DFT results

[SevenNet-l3i5 (machine-learned potential)] La2AlTe [R-3m, rhombohedral] (remark: doubtful: it relaxed to a cell whose proportions differ from the given one's by over 8%): Hill shear modulus = 17.45 GPa, E_Hill = 45.96 GPa, c11 = 63.15 GPa, c12 = 23.03 GPa, c13 = 36.93 GPa, c33 = 57.37 GPa
[rigid-ion Morse (force field)] BaSr2O3 [C2/m, monoclinic]: Hill shear modulus = 36.36 GPa, E_Hill = 92.63 GPa, Γ-point frequency of the computational cell's topmost phonon branch = 449.1 cm^-1, energy per atom referenced to the Immm atomic arrangement = -3.772 meV per atom, isotropic Poisson ratio (VRH) = 0.274, polycrystalline longitudinal elastic wave velocity vl = 4.618 km/s
[PET-OMAD-S (machine-learned potential)] WNb6 [C2/m, monoclinic]: Hill shear modulus = 29.43 GPa, E_Hill = 83.26 GPa, isotropic Poisson ratio (VRH) = 0.415, polycrystalline longitudinal elastic wave velocity vl = 4.449 km/s, transverse wave speed cT in a polycrystalline solid = 1.698 km/s, Debye temperature from elastic constants = 222.0 K
[DFT (PBEsol)] Cd3Zn2Se5 [Imm2, orthorhombic]: Hill shear modulus = 19.49 GPa, E_Hill = 52.41 GPa, isotropic Poisson ratio (VRH) = 0.345, polycrystalline longitudinal elastic wave velocity vl = 3.844 km/s, transverse wave speed cT in a polycrystalline solid = 1.871 km/s
[PET-OMat-S (machine-learned potential)] AlSc4N5 [R-3m, rhombohedral]: Hill shear modulus = 139.4 GPa, E_Hill = 339.3 GPa, c11 = 397.7 GPa, c12 = 111.8 GPa, c13 = 85.95 GPa, c33 = 432.5 GPa
[MACE-MPA-0 (machine-learned potential)] strontium hafnium sulfide [R-3, rhombohedral]: Hill shear modulus = 19.38 GPa, E_Hill = 52.06 GPa, c11 = 95.07 GPa, c12 = 55.01 GPa, c13 = 33.92 GPa, c33 = 72.62 GPa
[MACE-MPA-0 (machine-learned potential)] Ni2Cu3Pt3Al2 [Pm]: Hill shear modulus = 61.03 GPa, E_Hill = 162.8 GPa, isotropic Poisson ratio (VRH) = 0.333, polycrystalline longitudinal elastic wave velocity vl = 4.578 km/s, transverse wave speed cT in a polycrystalline solid = 2.289 km/s, Debye temperature from elastic constants = 321.0 K
[r2SCAN meta-GGA] In4AlP3Sb2 [Imm2, orthorhombic], same cell size and shape as In4AlAs3Sb2: Hill shear modulus = 29.27 GPa, E_Hill = 71.94 GPa, isotropic Poisson ratio (VRH) = 0.229, polycrystalline longitudinal elastic wave velocity vl = 4.265 km/s, transverse wave speed cT in a polycrystalline solid = 2.529 km/s
[PET-OMat-S (machine-learned potential)] Ce3FeSn [Pm-3m, cubic]: Hill shear modulus = 19.57 GPa, E_Hill = 53.02 GPa, c11 = 74.72 GPa, c12 = 53.66 GPa, c44 = 29.61 GPa, isotropic Poisson ratio (VRH) = 0.354
[EAM (force field)] TaMoCo5Pt [C2]: Hill shear modulus = 46.92 GPa, E_Hill = 129.2 GPa, Γ-point frequency of the computational cell's topmost phonon branch = 287.9 cm^-1, energy per atom referenced to the Amm2 atomic arrangement = 1.379 meV per atom, isotropic Poisson ratio (VRH) = 0.377, polycrystalline longitudinal elastic wave velocity vl = 4.361 km/s
[MACE-MPA-0 (machine-learned potential)] Ba2MnSeO6 [P4/mmm] (remark: not the ground state): Hill shear modulus = 69.07 GPa, E_Hill = 170.3 GPa, c11 = 206.7 GPa, c12 = 79.30 GPa, c13 = 65.64 GPa, c33 = 141.6 GPa
[PET-OMAD-S (machine-learned potential)] Zr2Pd2InBi [I-42d, tetragonal]: Hill shear modulus = 48.56 GPa, E_Hill = 127.2 GPa, c11 = 171.3 GPa, c12 = 84.23 GPa, c13 = 81.20 GPa, c33 = 170.5 GPa